| Compound | Symmetry | Case | Method | Work function φ [eV] |
|---|---|---|---|---|
| Ni2AlO4 | Fd-3m | (110) surface, ending in NiAlO2 over NiO2 | r²SCAN | 5.29 |